Simulation summary

Rh3P3I5Cl (P31m) / HISS+SOC / theoretical band gap Eg 0.40 eV
HfZrTiSe6 (P312), pressure: 2 GPa / BEEF-vdW / theoretical band gap Eg 0.00 eV
GaAlNAs (P2221), (010) in-plane biaxial strain of +2% / HSE06 / theoretical band gap Eg 0.00 eV
MnPtNi4 (Cmmm), +0.75% uniaxial strain along [100] / r2SCAN / theoretical band gap Eg 0.00 eV